With PBE0-D3(BJ)//ωB97X-D3(BJ), we obtain for gaseous MnCp(CO)(SMe2)⁻ (quartet, in loosely held pieces, anion of: carbonyl(cyclopentadienyl)(dimethyl sulfide)manganese) (remark: a ground state's spin is unsure) an electronic energy difference E(doublet) − E(quartet) of 0.36 eV.
Calculations on the band of the antisymmetric C-H stretch of CH3 bonded to Si (6 modes per cell) at the reacting site after the step O-H* + SiMe3(NMe2) → O-SiMe3* + HNMe2 on hydroxylated α-cristobalite SiO₂(101) (single silanols, 4.9 OH/nm²) (1.6 nm² surface cell) with r2SCAN+rVV10 (remark: such values missed their lab check in r2SCAN+rVV10; the product may have lower forms) yield a ν̃_harm of the band's lowest-wavenumber component of 3087 cm-1 and a ν̃_harm of the band's highest-wavenumber component of 3100 cm-1.
Calculations on an O atom (bonded to 2 Ga and 2 Zn at 1.82 to 2.29 Å) in amorphous GaZnO_x (Ga/Zn = 5/1) (defect-free, melt-quenched sample 3) with r2SCAN with semicore states (remark: such values missed their lab check; a learned potential made the glass; the sign means little, as η is near 1) yield a ¹⁷O quadrupolar coupling constant C_Q of -3.38 MHz.
With r2SCAN+rVV10, we obtain for the reaction O-InMe2* + O3 → O-InMe(OOOMe)* (oxidant's insertion; following O-H* + InMe3 → O-InMe2* + CH4; the grafted In is bonded to one O and one OH of the surface) on bixbyite In₂O₃(111) with a bridging hydroxyl coverage of 3.4 OH/nm² (1.78 nm² supercell) (remark: the surface has already gained unpaired spins) a zero-point correction to E_ads before reaction of -0.03 eV.
With PBEsol on r2SCAN geometries, we obtain for K at an interstitial site (Kᵢ) in tungsten mononitride (No. 221) (remark: not checked against measurements) a solution energy of K relative to bulk K of 5.71 eV.
With LAK on r2SCAN geometries, we obtain for an O atom (bonded to 3 In and 1 Zn; 3.63 Å from the defect) at an O vacancy holding one H (charge -1; as H on metal; the missing O was bonded to 2 In and 2 Zn; nearest metals Zn at 1.8 Å, Zn at 1.9 Å, In at 2.1 Å, In at 2.6 Å and Zn at 3.7 Å) in amorphous In-Ga-Zn oxide (In:Ga:Zn = 3:1:1) (remark: such values missed their lab check; a learned potential made the glass; it may ionize in a larger cell; metals trap two of the electrons, and in HSE06 such forms are almost never as stable as charge +1) a ¹⁷O quadrupolar coupling constant C_Q of 1.40 MHz.
With DD-PBE0 on r2SCAN geometries, we obtain for an extra Ir atom in amorphous HfAl2O5 (charge +1, Fermi level at mid-gap, mean over cells' lowest sites) (remark: not checked against measurements; a learned potential made the glass; the glass settled further in some cells) a formation energy with μ_Ir set to the energy of an isolated Ir atom of -4.20 eV.
With HSE06, we obtain for O vacancy decorated with 2 F atoms near the amorphous HfO₂/amorphous SiO₂ interface (within non-crystalline HfO₂, 2.0 Å from interface no. 1) (remark: one site in one model; the defect moves or rebonds away from this site; a lower structure may be missing; not checked against measurements) an EB (positive = exothermic binding) from 2 atomic F, same charge +2 on both sides of the reaction of 6.05 eV, a total detachment energy of 2 F to free atoms, Fermi level at the valence band edge of amorphous HfO₂ of 6.05 eV and a binding energy against dissociation into 2 free F atoms (positive = bound), at EF = EV + Eg/2 of amorphous HfO₂ of 9.39 eV.
Calculations on an H interstitial near the interface of pseudomorphic In₀.₅Ga₀.₅As with InP(001) (1.1 Å into InP from interface 1, bonded to 1 P in charge state +1 and to 2 In in charge state -1) with TASK (remark: one site in one model; its depth differs with its charge; the same calculation in HSE06 missed its lab check) yield a +1/-1 CTL relative to the In₀.₅Ga₀.₅As VBM of 0.71 eV.
Calculations on substitutional Hf on the Ge site adjacent to substitutional N on the O site (Hf_Ge–N_O) in alpha-quartz germania (most stable geometry for each charge state) with HSE06 (remark: the supercell may bias an open shell's anisotropy; not checked against measurements) yield a linear strain dependence of the formation energy under in-plane biaxial tension on (001), defect charge +1, Fermi level pinned at the valence band edge of -43 meV/%, a strain derivative of the defect formation energy for uniaxial stress along [100] (tensile strain positive), charge state +1, EF at the VBM, minimum over defect orientations of -71 meV/% and a formation energy change per unit tensile strain under [100] uniaxial stress, highest value over orientations, q = +1, EF at the valence band maximum of 42 meV/%.
With r2SCAN+rVV10, we obtain for the reaction O-H* + YCp3 → O-Y(C5H5)2* + CpH (first ligand exchange) on hydroxylated bixbyite Y2O3(111), with 3.1 bridging OH per nm² (1.94 nm² cell) (remark: this method missed its lab check on barriers; a higher saddle may lie on the way) an activation energy with respect to the adsorbed reactant of 0.80 eV, an ETS − E(separated reactants) of -0.80 eV, an Ea,rev (from adsorbed products) of 0.38 eV and an overall barrier height, largest energy difference between any state and a later, higher one, counting desorption of 0.88 eV.
Calculations on a single Ta adatom on Re(0001) with transition-state theory on r2SCAN+rVV10 (remark: this method missed its lab check on barriers; the prefactor is assumed, and may be tenfold off) yield a site-to-site jump frequency per path along the easiest direction at 25 °C of 6.6e+08 s⁻¹, a site-to-site jump frequency per path along the easiest direction at 100 °C of 5.2e+09 s⁻¹, a site-to-site jump frequency per path along the easiest direction at 250 °C of 5.9e+10 s⁻¹ and a site-to-site jump frequency per path along the easiest direction at 400 °C of 2.4e+11 s⁻¹.
Calculations on substitutional Y on the Al site adjacent to H at an interstitial site (Y_Al–Hᵢ) in sapphire (aluminum oxide) (charge -1, atom: Al with 1 H at 1.59 Å and 6 O at 1.91 to 2.10 Å, 1.6 Å from the defect) with HSE06 ΔSCF on r2SCAN geometries (remark: such values missed their lab check, which had only other elements) yield a ΔEB(Al 2p) relative to the perfect crystal of -0.50 eV.
With r2SCAN+rVV10, we obtain for an NbOI2-type monolayer of ZrOI2 (relaxed from a polar start) (remark: it has no polar well) a lattice constant along the metal-oxygen chain axis of 3.980 angstrom, a lattice constant along the direction of the halogen bridges of 8.254 angstrom and a metal pairing distortion, long minus short metal–metal distance across the halide bridges of 0.000 angstrom.
With HSE06 ΔSCF on r2SCAN+rVV10 geometries, we obtain for a surface As atom (bonded to 3 In, and to Si of the adsorbate; 0.4 Å below the adsorbate-free surface's top heavy atom) beside the adsorbed product of the step SiH3(NiPr2) → SiH3* + NiPr2* on bare InAs(110) (coverage 0.64 per nm²) (remark: its lab check passed, but had no case like this; the product may have lower forms) an As 3d5/2 binding energy shift relative to the substrate peak of 0.36 eV.
Calculations on the band of the bend of CH bonded to two C and Ru (mixed with the C-C stretch of CH bonded to two C and Ru; the 2nd highest in wavenumber of 6 such; one mode per cell) at the reacting site after the step Ru(EtCp)2 → C14H17Ru* + H* (Ru(EtCp)2 dissociates at a C-H bond of an ethyl's CH3) on Ir(111) + 1/4 ML O (fcc hollows, 2×2) (1.0 nm² surface cell) with PBEsol (remark: not checked against measurements; the product may have lower forms) yield a surface-normal component of the infrared intensity per cell of 0.3 km/mol.
With HSE06, we obtain for substitutional Nb on the Zr site adjacent to substitutional Sr on the Zr site (Nb_Zr–Sr_Zr) in monoclinic zirconium dioxide (No. 14) (most stable geometry for each charge state) (remark: the supercell may bias an open shell's anisotropy; not checked against measurements) a linear strain dependence of the formation energy under in-plane biaxial tension on (001), defect charge -2, Fermi level pinned at the valence band edge of -291 meV/% and a formation energy change per unit tensile strain under [100] uniaxial stress, q = -2, EF at the valence band maximum of -134 meV/%.
With optB88-vdW//rev-vdW-DF2, we obtain for SiH₂I₂* → SiHI₂* + H* over RuSi(110) in the CsCl structure type, Ru/Si-terminated, carrying 6.2 CO/nm² (supercell area of 0.97 nm²) (remark: not checked against measurements; it may split as it lands) a reaction energy with each species adsorbed separately of -0.54 eV.
With LAK on r2SCAN geometries, we obtain for an O atom (bonded to 3 Ga at 1.80 to 1.91 Å) in amorphous In-Ga oxide (In:Ga = 1:5) (defect-free, quenched sample 5) (remark: such values missed their lab check; a learned potential made the glass) a ¹⁷O quadrupolar coupling constant C_Q of 4.25 MHz.
With r2SCAN, we obtain for a Zn atom (with a share of the trapped electrons; neighbours O at 1.93, 2.01 and 2.09 Å; nearest metal In at 2.62 Å; 4.12 Å from the defect) at interstitial H (charge -1; as a hydroxyl; nearest metals Ga at 2.4 Å, In at 2.5 Å, Ga at 2.5 Å, Zn at 2.6 Å and Zn at 2.6 Å) in amorphous 5:1:6 indium-gallium-zinc oxide (remark: such values missed their lab check; a learned potential made the glass; it may ionize in a larger cell; metals trap two of the electrons, and in HSE06 such forms are almost never as stable as charge +1; includes a lasting rearrangement of the glass; the sign means little, as η is near 1) a C_Q(⁶⁷Zn) of -15.3 MHz and a ηQ of 0.96.
Calculations on substitutional Mg on the Ti site (Mg_Ti) in TiTaN₂ (No. 141) (alloy with ordered site occupancies) with r2SCAN yield a Bader charge on Mg of 1.73 e, a μ(Mg) of 0 Bohr magnetons, a defect relaxation volume of 0.7 Å3 and a nearest Mg–N separation of 2.13 angstrom.
With rev-vdW-DF2, we obtain for an ordered monolayer of the thiol C7H8S (R-SH → RS* + ½ H2, R = benzyl) on adsorbate-free Ta(110) surface (packing density 5.21 molecules/nm², 2 per supercell) (remark: this kind of calculation missed its lab check) a height of the monolayer's topmost atom above that of the uncoated surface, excluding hydrogen atoms of 7.1 angstrom.
With PBEsol on HSE06 geometries, we obtain for Pd on Si's site in zinc-blende SiGe (F-43m) (an ordered alloy, charge +1, spin 1/2, about C3v symmetry, nucleus: Si with 4 Ge at 2.40 Å, 10.02 Å from the atom with the most spin, mean of 3 alike) (remark: sensitive to the k-mesh) a net spin within the atom's Voronoi cell of 0.009 electrons.
Calculations on the reaction Al(acac)(CH3)* → Al(CH3)* + acac* on Al/Cu-terminated θ-CuAl2(101) (acac: acetylacetonate) with rev-vdW-DF2 (remark: this method missed its lab check; a much lower path may exist; DFT didn't follow the whole path) yield a reaction barrier measured from the adsorbed reactant of 1.41 eV.